monoclinic chromium(II) fluoride in #14 was studied in r2SCAN+U+rVV10, where its formation enthalpy equals -2.69 eV per atom. In experiments on CrF2 (monoclinic, P21/c), the formation enthalpy is -754 kJ/mol.
Within r2SCAN+rVV10, triclinic Se3I2Br2 in #2 is found to have a net spin moment of 0.00 μB/atom.
tetragonal Ni9As in #83 was studied in PBE, where its formation enthalpy equals -0.05 eV per atom.
norbergite-type Fe3BO6 was studied in a study of an altermagnet's splitting in HSE06 (with r2SCAN+U's k-mesh correction) (remark: from a coarse k-mesh), where its average altermagnetic spin splitting (HSE06) equals 0.024 eV.
orthorhombic RbAgI2 in #63 was studied in HSE06, where its computed band gap Eg equals 3.12 eV.
orthorhombic RbF·H2O in #64 was studied in a learned potential, harmonic, on a structure that the potential relaxed and DFT didn't, where its wavenumber of the lowest-lying q = 0 optical phonon computed with an ML potential (negative for an unstable mode) equals -41 cm-1, its highest Γ-point phonon frequency without LO-TO splitting (machine-learning potential) equals 3515 cm-1, its minimum phonon frequency over cell-doubling q-points with a machine-learned interatomic potential (negative values denote imaginary frequencies) equals -42 cm-1, its most negative phonon frequency (MLIP, 0 if no imaginary modes) equals -42 cm-1 and its maximum phonon frequency (machine-learning potential) equals 3576 cm-1.
Within r2SCAN+rVV10, Ag3AuO2 in C2/m is found to have a formation enthalpy of -0.13 eV per atom.
thortveitite (scandium disilicate) was studied in r²SCAN, where its formation enthalpy equals -3.44 eV per atom.
Within an optimally tuned hybrid (PBE-based), orthorhombic LuYAl2O6 in #31 is found to have a tuned amount of Fock exchange in the short range of 30.8 % and a mean-square spread of the Wannier orbital chosen for optimal tuning of 1.10 Å².
Within PBE, orthorhombic Co2CrS6 in #58 is found to have a G of 85 GPa and an E of 205 GPa.
SeOBr2 in P21/c was studied in r2SCAN+D4, where its net spin moment equals 0.00 μB/atom.
rhombohedral TlLaSe2 in #166 was studied in HSE06, where its computed band gap Eg equals 2.08 eV.
SrMnO3 in Pm-3m (double counting: fixed, kelvin: 600) was studied in PBEsol+DMFT at 600 K with a fixed double counting, paramagnetic, where its long-lived local magnetic moment (DMFT) equals 2.8 μ_B and its instantaneous local moment from dynamical mean-field theory equals 3.09 μ_B.
NaCuMn3Se4 in Pmn21 was studied in r²SCAN, where its volume per atom equals 23.8 Å³/atom.
Within r²SCAN, trigonal Li3AgB2 in #156 is found to have a formation enthalpy of -0.15 eV per atom.
Within r²SCAN, Pb3WO6 in R3 is found to have a density ρ of 9.41 g/cm^3, a decomposition energy (negative if stable) of 62 meV per atom and a cohesive energy (E_coh) of 5.04 eV per atom.